r²SCAN+rVV10 run on rhombohedral Ta6TiW [R3m] finished: formation enthalpy = 0.00 eV per atom
G0W0 from r²SCAN run on orthorhombic Ca2MgN2 [Pbcn] finished: minimum direct band gap E_g (G0W0 on r2SCAN) = 2.80 eV, minimum direct gap minus fundamental gap from G0W0 on top of r2SCAN = 0.07 eV